First-principles data

Q: What does r2SCAN+rVV10 give for the etch step (*O)2SiF2 + CHF3(g) → (*O)SiF3 + *OCHF2 (CHF3 breaking the Si-O back bond; once the site has reacted with 1 HF) on a-SiO2 with 4.1 surface OH sites per nm² (at the Si that starts bonded to F at 1.57, F at 1.58, O at 1.60 and O at 1.61 Å, whose 1.61 Å bond breaks, 1.45 nm² cell) (remark: one patch of a glass that a learned potential made; one site of one small amorphous model; the surface is metastable, as it has a lower form)?
A: The E_HOMO (slab, before reaction, vs. vacuum) is -8.03 eV, the LUMO level of the slab before the etch step (E_vac = 0) is -1.70 eV and the μ_⊥(products adsorbed) − μ_⊥(initial surface) per cell, positive toward the vacuum is -0.11 e Å.

Q: What does r2SCAN+rVV10 give for the reaction N-SiH2I* + NH2 → N-SiHI* + NH3 (hydrogen abstraction by a radical; following N-H* + SiH2I2 → N-SiH2I* + HI; the grafted Si is bonded to one NH of the surface) on (0001)-oriented beta-Si3N4 with surface concentrations of 6.0 NH2/nm2 and 6.0 NH/nm2 (1.50 nm² cell)?
A: The E_HOMO − E_vac of the slab after the reaction step with any gaseous product removed is -4.85 eV, the lowest unoccupied energy level of the product slab with respect to vacuum, without any gaseous by-product is -3.00 eV and the change in outward dipole moment per cell from the pre-reaction to the post-reaction surface (any gaseous product removed) is -0.04 e Å.

Q: What does r2SCAN+rVV10 give for Si(111), with one H on each top Si atom, after adsorbing 3.5 H per nm² (1.15 nm² cell) (remark: a rebuilt layer, which a real surface needn't reach; this method missed its lab check on level shifts)?
A: The highest occupied state of the slab relative to the vacuum level is -5.07 eV and the E_LUMO − E_vac of the slab is -3.72 eV.

Q: What does r2SCAN+rVV10 give for the etch step (*Ge)2(*GeH)GeH + HBr(g) → (*Ge)2(*GeH)GeBr + H2(g) (HBr replacing H) on (2×1) Ge(100) with one hydrogen atom chemisorbed on each atom of the surface dimers (1.28 nm² cell) (remark: its k-points omit Γ, so the gap may be too wide)?
A: The E_HOMO (slab, before reaction, vs. vacuum) is -4.92 eV, the LUMO level of the slab before the etch step (E_vac = 0) is -3.54 eV and the E_HOMO − E_vac of the slab (after the step, any gaseous product desorbed) is -5.21 eV.

Q: What does r2SCAN+rVV10 give for the HfO2 (001) facet (monoclinic, aminated, bridging NH2 density 3.8 nm⁻², bridging OH density 3.8 nm⁻²) after an areal HF uptake of 7.6 nm⁻² (1.05 nm² cell) (remark: a rebuilt layer, which a real surface needn't reach; the starting surface has a lower form)?
A: The highest occupied state of the slab relative to the vacuum level is -4.97 eV and the E_LUMO − E_vac of the slab is -0.91 eV.